Calculated properties

PdRe$_{2}$O$_{8}$ (Fddd, No. 70) was studied in vdW-DF3-opt2, where its total magnetic moment per atom equals 0.00 Bohr magnetons per atom.
Within r2SCAN, LiSiAsO5 (P321) is found to have a shear modulus G of 81 GPa and a modulus of elasticity of 202 GPa.
SrCdO2 (R-3m) was studied in r2SCAN, where its E$_{f}$ equals -1.95 eV/atom.
Within r2SCAN+rVV10, HgTaS$_{2}$ (R-3m, No. 166) is found to have a volume of 21.4 A^3/atom.